First-principles data

With DD-r2SCAN, we obtain for Wᵢ in monoclinic hafnium oxide (total magnetic moment 1 μB for q = +1 and 0 μB for q = 0) (remark: the spin is unsure; such values missed their lab check) a luminescence band width at 0 K for capture of an electron by the defect with charge +1 of 0.44 eV.
With r2SCAN+rVV10, we obtain for the band of the bend of OH bonded to Si (one mode per cell) at the reacting site after the step Hf-O-H* + Zr(NMe2)4 → Hf-O-Zr(NMe2)3* + HNMe2 (earlier: HfCl4 binds at O-H and loses Cl as HCl, then H2O replaces the grafted group's Cl with OH, releasing HCl (three times)) on hydroxylated (101) face of α-cristobalite SiO₂ with 4.9 OH nm⁻² present as single silanols (simulation cell of 1.6 nm²) (remark: not checked against measurements; the product may have lower forms) a surface-normal component of the infrared intensity per cell of 8.2 km/mol.